| Compound | Case | Theory | Remark | Initial-state Ga 1s core-level binding energy shift relative to the Ga average in the defect-free film [eV] | Defect-induced initial-state shift in the Ga 1s binding energy of the same atom [eV] |
|---|---|---|---|---|---|
| a-InGaZnO$_4$ cooled at a rate of 3 × 10¹² K/s | Ga atom (bonded to 5 O; 3.47 Å from the defect) at an O vacancy holding two H (charge +2; as one H on metal and a hydroxyl; the missing O was bonded to 2 In, 1 Ga and 1 Zn; nearest metals Ga at 1.9 Å, Zn at 2.1 Å, In at 2.3 Å, In at 2.5 Å and Zn at 3.3 Å) | DFT-r2SCAN | not checked against measurements; a learned potential made the glass; without the cell's charged background, about 0.2 eV higher per unit of positive charge; with the core hole its sign may differ | 0.41 | 0.11 |